crystal & space group & case & theory & average nearest-neighbor outward relaxation at the defect site [Å] & maximum host-atom displacement Δr_max [Å] \\
\hline
Ge2Si & #156 & V_Ge× center (site 8 of 8), 36-atom host supercell & GGA-PBE & -0.431 & 0.434 \\
PdSeS & #29 & V_Pd× center, 24-atom host supercell & GGA-PBEsol & 0.081 & 0.263 \\
ScCuOTe & Pmm2 & neutral Cu-on-Sc antisite, 32-atom cell & GGA-PBE & -0.025 & 0.124 \\
Cd2SSe & #156 & Se_S× center (site 1 of 2), 32-atom host supercell & GGA-PBEsol & 0.078 & 0.091 \\